Calculated properties

Task: estimate the PBEsol result for K7LiS4 (P-43m).
Answer: hole eff. mass (directional harmonic avg.) 3.082 m_0 and highest Γ-point phonon frequency of the simulation cell 205.7 cm⁻¹

Q: What does rSCAN give for BeZnS2 (P3m1) (+2% uniaxial strain along [0001], other dimensions held)?
A: The hole eff. mass (directional harmonic avg.) is 0.564 m_0, the total energy per atom referenced to zero strain is 3.846 meV per atom and the σ_uniaxial (tensile > 0) is 3.784 GPa.